We ran r²SCAN+rVV10 on HgIn2Se3S [P1, #1] and found that its energy offset between the first and second valence bands is 0.01 eV. We ran r²SCAN+rVV10 on NaCuIn2Te4 [I-4, #82] and found that its energy offset between the first and second valence bands is 0.00 eV. We ran DFT-r2SCAN on Li3Sm2TmSe6 [C2/m, #12] and found that its energy offset between the first and second valence bands is 0.07 eV. We ran r²SCAN+rVV10 on SrAg2Br4 [C2/m, #12] and found that its energy offset between the first and second valence bands is 0.02 eV.